DFT results

crystal  case  method  remark  elastic constant C44 [GPa]  elastic constant C55 [GPa]  elastic constant C66 [GPa]
polar orthorhombic (Pca21) Hf0.5Zr0.5O2 with Ca on 6.25% of the cation sites and Nb on 12.5% of the cation sites  stress-free, one quasi-random Hf13Zr13Nb4Ca2O64 cell, single domain, axis 1 the long one and 3 along the polarization as counted from fluorite  PBEsol  not checked against measurements  78  80  117
polar orthorhombic (Pca21) HfO2 with Y on 12.5% of the cation sites and compensating vacancies on 3.12% of the O sites, with the dopants filling adjacent cation planes in turn, normal to the polar phase's a axis  stress-free, Hf28Y4O62 cell, single domain, axis 1 the long one and 3 along the polarization as counted from fluorite  PBEsol  not checked against measurements  72  69  98
ZrO2 (polar orthorhombic, Pca2_1) with Sc on 6.25% of cation sites and O-site vacancies of which 1.56% of O sites are compensating and 1.56% uncompensated  zero external stress, one Zr30Sc2O62 SQS supercell, one domain, index 1 for the long axis and 3 for the polar axis, pointing along P relative to fluorite  LDA  not checked against measurements  77  85  113
strontium-substituted HfO2 in the ferroelectric o-phase (Pca21) with a cation doping level of 6.25%, a compensating vacancy concentration of 3.12% of O sites and sequential dopant filling of adjacent (001) cation layers  stress-free Hf30Sr2O62 cell, monodomain, 1 = long axis, 3 = polarization direction with fluorite as the nonpolar reference  HSE06  not checked against measurements  84  70  105
polar orthorhombic (Pca21) ZrO2 with Gd on 6.25% of the cation sites and compensating vacancies on 1.56% of the O sites  (111) film, -2% biaxial strain, Zr30Gd2O63 SQS cell, single domain, axis 1 = long axis, axis 3 ∥ P (fluorite reference)  r2SCAN+rVV10  not checked against measurements; the polar phase is strongly distorted  62  63  94
polar orthorhombic (Pca21) ZrO2 with Gd on 12.5% of the cation sites, Ti on 6.25% of the cation sites and compensating vacancies on 3.12% of the O sites  stress-free, one quasi-random Zr26Gd4Ti2O62 cell, single domain, axis 1 the long one and 3 along the polarization as counted from fluorite  PBEsol  not checked against measurements; the polar phase is strongly distorted  67  60  78
polar orthorhombic (Pca21) Hf0.5Zr0.5O2 with Ho on 6.25% of the cation sites and compensating vacancies on 1.56% of the O sites  zero external stress, one Hf15Zr15Ho2O63 SQS supercell, one domain, index 1 for the long axis and 3 for the polar axis, pointing along P relative to fluorite  HSE06  not checked against measurements  88  75  114
polar orthorhombic (Pca21) ZrO2 with Sc on 6.25% of the cation sites and compensating vacancies on 1.56% of the O sites  (001) film, -3% biaxial strain, Zr30Sc2O63 SQS cell, single domain, axis 1 = long axis, axis 3 ∥ P (fluorite reference)  r2SCAN+rVV10  not checked against measurements  84  96  139
polar o-ZrO2 co-doped on the cation sublattice with Ba (3.12%) and Ta (6.25%)  zero external stress, one Zr29Ta2BaO64 SQS supercell, one domain, index 1 for the long axis and 3 for the polar axis, pointing along P relative to fluorite  r2SCAN+rVV10  not checked against measurements  83  85  118
polar orthorhombic (Pca21) ZrO2 with In on 6.25% of the cation sites and Ta on 6.25% of the cation sites  stress-free, one quasi-random Zr28In2Ta2O64 cell, single domain, axis 1 the long one and 3 along the polarization as counted from fluorite  HSE06  not checked against measurements  88  77  117
polar orthorhombic (Pca21) Hf0.5Zr0.5O2 with Ti on 6.25% of the cation sites  (111) film at -3% biaxial strain, one quasi-random Hf15Zr15Ti2O64 cell, single domain, axis 1 the long one and 3 along the polarization as counted from fluorite  r2SCAN  not checked against measurements  92  98  138
polar orthorhombic (Pca21) Hf0.75Zr0.25O2 with Ba on 3.12% of the cation sites and compensating vacancies on 1.56% of the O sites  zero external stress, one Hf23Zr8BaO63 SQS supercell, one domain, index 1 for the long axis and 3 for the polar axis, pointing along P relative to fluorite  HSE06  not checked against measurements  93  82  118
Hf0.5Zr0.5O2 in the polar orthorhombic Pca2_1 structure doped with Si at 6.25% of cation sites and containing uncompensated O vacancies at 3.12% of O sites  zero external stress, one Hf15Zr15Si2O62 SQS supercell, one domain, index 1 for the long axis and 3 for the polar axis, pointing along P relative to fluorite  r2SCAN+rVV10  not checked against measurements; the polar phase is strongly distorted  77  39  89
polar orthorhombic (Pca21) Hf0.5Zr0.5O2 with Zn on 3.12% of the cation sites and compensating vacancies on 1.56% of the O sites  (111) film at 0% biaxial strain, one quasi-random Zr16Hf15ZnO63 cell, single domain, axis 1 the long one and 3 along the polarization as counted from fluorite  PBEsol  not checked against measurements  78  78  114
polar orthorhombic (Pca21) Hf0.5Zr0.5O2 with Sb on 18.8% of the cation sites and compensating vacancies on 4.69% of the O sites  zero external stress, one Hf13Zr13Sb6O61 SQS supercell, one domain, index 1 for the long axis and 3 for the polar axis, pointing along P relative to fluorite  LDA  not checked against measurements  77  65  99
Ce-alloyed polar Pca2₁ HfO2 with Ce on 18.8% of cation sites  zero external stress, one Hf26Ce6O64 SQS supercell, one domain, index 1 for the long axis and 3 for the polar axis, pointing along P relative to fluorite  r2SCAN+rVV10  not checked against measurements  86  80  114
polar orthorhombic (Pca21) ZrO2 with La on 6.25% of the cation sites and compensating vacancies on 1.56% of the O sites  (111) film, -2% biaxial strain, Zr30La2O63 SQS cell, single domain, axis 1 = long axis, axis 3 ∥ P (fluorite reference)  r2SCAN  not checked against measurements  78  71  103
polar orthorhombic (Pca21) Hf0.5Zr0.5O2 with Er on 6.25% of the cation sites and compensating vacancies on 1.56% of the O sites  (001) film, 0% biaxial strain, Hf15Zr15Er2O63 SQS cell, single domain, axis 1 = long axis, axis 3 ∥ P (fluorite reference)  r2SCAN  not checked against measurements  85  77  114
Pca21-phase ZrO2 doped with 3.12% Ga and 3.12% Sc (cation-site basis) and containing 1.56% compensating O vacancies (O-site basis)  zero external stress, one Zr30GaScO63 SQS supercell, one domain, index 1 for the long axis and 3 for the polar axis, pointing along P relative to fluorite  r2SCAN  not checked against measurements  74  68  105
polar o-phase of ZrO2 (Pca2₁)  (101) film, +1% biaxial strain, single domain, axis 1 = long axis, axis 3 ∥ P (fluorite reference)  r2SCAN+rVV10  not checked against measurements  84  83  119
polar o-ZrO2 co-doped on the cation sublattice with In (12.5%) and Nb (12.5%)  zero external stress, one Zr24In4Nb4O64 SQS supercell, one domain, index 1 for the long axis and 3 for the polar axis, pointing along P relative to fluorite  PBEsol  not checked against measurements  76  73  108
polar orthorhombic (Pca21) ZrO2 with Y on 6.25% of the cation sites and compensating vacancies on 1.56% of the O sites  (111) film, -3% biaxial strain, Zr30Y2O63 SQS cell, single domain, axis 1 = long axis, axis 3 ∥ P (fluorite reference)  r2SCAN  not checked against measurements  75  70  109
polar orthorhombic (Pca21) Hf0.5Zr0.5O2 with Sr on 3.12% of the cation sites and compensating vacancies on 1.56% of the O sites  (001) film, +2% biaxial strain, Zr16Hf15SrO63 SQS cell, single domain, axis 1 = long axis, axis 3 ∥ P (fluorite reference)  r2SCAN  not checked against measurements  80  54  90
polar orthorhombic (Pca21) Hf0.5Zr0.5O2 with Lu on 12.5% of the cation sites and compensating vacancies on 3.12% of the O sites  stress-free, one quasi-random Hf14Zr14Lu4O62 cell, single domain, axis 1 the long one and 3 along the polarization as counted from fluorite  r2SCAN  not checked against measurements  74  59  97